First-principles data

* CuAlTe2 (space group P3m1), (0001) plane strained biaxially by -1%: PET-OMAD-S (machine-learned potential) energy relative to the unstrained cell 2.002 meV/atom, mean in-plane stress, positive in tension -1.197 GPa
* Al2NP (space group R3m): GGA-PBE volume 15.4 Å³ per atom
* Ba2HfRuO6 (space group P4/mmm), (001) plane strained biaxially by +0.8%: r²SCAN (remark: not the ground state) lattice constant a 4.127 Å, lattice constant c 8.131 Å, density 7.797 g/cm³, mean distance to the nearest neighbour 2.198 Å, shortest distance from Ba to its first shell of neighbours 2.848 Å, longest distance from Ba to its first shell of neighbours 2.946 Å
* PbZnSeTe (space group R3m): GGA-PBEsol (remark: without LO-TO splitting) highest zone-center phonon 143 cm⁻¹